Calculated properties

La3BiO4Se3 in Amm2, electrons by r2SCAN+SOC -> Seebeck coefficient at 300 K (doping 1e+18 per cm³) -603 μV/K, Seebeck coefficient at 300 K (doping 1e+19 per cm³) -407 μV/K, Seebeck coefficient at 300 K (doping 1e+20 per cm³) -228 μV/K, Seebeck coefficient at 300 K (doping 1e+21 per cm³) -91 μV/K
P7 Y1 in P2_1/c, negative charge carriers (e⁻) by r2SCAN+SOC (remark: The undoped crystal's own electrons and holes change the coefficient by 10 μV/K or more up to 10¹⁸ per cm³ at 600 K and up to 10¹⁹ at 900 K, and the second set's often at heavier doping and lower temperature too. Those values hang on the gap, and on giving electrons and holes the same relaxation time. r2SCAN usually makes a gap too narrow. HSE06 gives these bands a gap of 1.14 eV) -> Seebeck coefficient at 300 K (doping 1e+18 per cm³) -564 μV/K, Seebeck coefficient at 300 K (doping 1e+19 per cm³) -366 μV/K, Seebeck coefficient at 300 K (doping 1e+20 per cm³) -171 μV/K, Seebeck coefficient at 300 K (doping 1e+21 per cm³) -40 μV/K
delta-gallium selenide in P6_3mc, for T = 300 K by r2SCAN+rVV10 -> frequency below which heat is carried in 100 nm grains (50%) 65 cm-1, frequency below which heat is carried in 100 nm grains (90%) 109 cm-1
barium hexafluorogermanate in R-3m, negative charge carriers (e⁻) by HSE06+SOC -> highest power factor over relaxation time (300 K) 3.1 ×10¹⁰ W/(m K² s), highest power factor over relaxation time (600 K) 8.5 ×10¹⁰ W/(m K² s), highest power factor over relaxation time (900 K) 15 ×10¹⁰ W/(m K² s)